Computed values

| formula | case | method | remark | (+/0) level's depth below the conduction band minimum [eV] | (0/-) level's depth below the conduction band minimum [eV] | (+/-) level relative to the valence band maximum [eV] | (+/0) level relative to the valence band maximum [eV] | (0/-) level relative to the valence band maximum [eV] |
|---|---|---|---|---|---|---|---|---|
| N on O's site in amorphous InGaZnO4 (cooled at 270 K/ps) | at an O site originally bonded to Ga at 1.84 Å, Zn at 2.05 Å, In at 2.14 Å, Zn at 2.18 Å | HSE06 (relaxed in HSE06) | a learned potential made the glass; not checked against measurements, and a related check on crystals missed; one site in one model | 1.37 | 1.16 | 1.17 | 1.06 | 1.27 |